DFT results

MgO (R-3m), at 300 K by r²SCAN -> percentage ratio of third-order to harmonic forces under classical thermal sampling 13, 4ph percentage of the scattering rate of heat-carrying modes 10, percentage of lattice thermal conductivity from wave-like tunnelling 6
CoPt3O6 (Cmmm, #65), temp. 300 K by r2SCAN+U -> percentage ratio of third-order to harmonic forces under classical thermal sampling 11, 4ph percentage of the scattering rate of heat-carrying modes 9, percentage of lattice thermal conductivity from wave-like tunnelling 1
BaCu(TeO3)2 (C2/c, #15), temp. 300 K by r²SCAN -> percentage ratio of third-order to harmonic forces under classical thermal sampling 18, 4ph percentage of the scattering rate of heat-carrying modes 14, percentage of lattice thermal conductivity from wave-like tunnelling 13
InP4N7 (Pmn21), at 600 K by r²SCAN -> percentage ratio of third-order to harmonic forces under classical thermal sampling 16, 4ph percentage of the scattering rate of heat-carrying modes 15, percentage of lattice thermal conductivity from wave-like tunnelling 17
Fe4O3F5 (Cmcm, #63), temp. 300 K by r2SCAN+U -> percentage ratio of third-order to harmonic forces under classical thermal sampling 18, 4ph percentage of the scattering rate of heat-carrying modes 9, percentage of lattice thermal conductivity from wave-like tunnelling 13
alpha-MnSe (Fm-3m, #225), temp. 300 K by r²SCAN -> percentage ratio of third-order to harmonic forces under classical thermal sampling 25, 4ph percentage of the scattering rate of heat-carrying modes 23, percentage of lattice thermal conductivity from wave-like tunnelling 4
Ca2V3O8 (P63, #173), temp. 300 K by r2SCAN+U -> percentage ratio of third-order to harmonic forces under classical thermal sampling 16, 4ph percentage of the scattering rate of heat-carrying modes 8, percentage of lattice thermal conductivity from wave-like tunnelling 29
CuNbO3F (P-1, #2), temp. 300 K by r²SCAN -> percentage ratio of third-order to harmonic forces under classical thermal sampling 15, 4ph percentage of the scattering rate of heat-carrying modes 9, percentage of lattice thermal conductivity from wave-like tunnelling 6